DFT results

- cristobalite-like boron phosphate: r²SCAN largest longitudinal piezoelectric stress constant 0.27 C/m2, largest longitudinal piezoelectric strain constant d$_{33}$* 1.8 pC/N, largest longitudinal piezoelectric voltage constant (g$_{33}$,max) 41.9 mV m/N, max. piezoelectric d$_{shear}$ over all cuts 5.5 pC/N, hydrostatic charge constant (d$_h$) 0.0 pC/N, max. k_t² 0.9 %